Simulation summary

| Crystal | Symmetry | Functional | Reflectance (λ = 450 nm) [%] | Reflectance (λ = 550 nm) [%] | Reflectance (λ = 633 nm) [%] | Reflectance (λ = 650 nm) [%] |
|---|---|---|---|---|---|---|
| Pd$_{2}$RhTa | P4/mmm | r2SCAN meta-GGA | 61 | 62 | 62 | 62 |
| GaNbTa$_{2}$ | P4/mmm | r2SCAN meta-GGA | 56 | 58 | 61 | 61 |
| AgAu$_{4}$Ca$_{2}$Ge$_{3}$ | P-4m2 | r2SCAN meta-GGA | 48 | 57 | 56 | 56 |
| Mg$_{2}$NbPd$_{9}$ | P4/mmm | r2SCAN meta-GGA | 56 | 66 | 65 | 65 |
| Au$_{2}$Ca$_{2}$In$_{3}$Mg | Cm | r2SCAN meta-GGA | 61 | 59 | 56 | 55 |
| TeZr$_{5}$ | C2/m | r2SCAN meta-GGA | 52 | 56 | 60 | 60 |
| La4Ni2In3 | P2/m | r2SCAN meta-GGA | 52 | 56 | 56 | 56 |
| Ca$_{8}$Mg$_{2}$Pd | C2/m | r2SCAN meta-GGA | 48 | 70 | 73 | 73 |
| Au$_{8}$Pd$_{4}$Sr | I4/mmm | r2SCAN meta-GGA | 48 | 51 | 54 | 55 |
| CoNSr$_{2}$ | P4/mmm | r2SCAN+rVV10 | 44 | 43 | 37 | 35 |
| CuNiTe$_{2}$ | P-4m2 | r2SCAN+rVV10 | 38 | 38 | 63 | 66 |
| MgTi6S12 | C2/m | r2SCAN meta-GGA | 24 | 36 | 38 | 37 |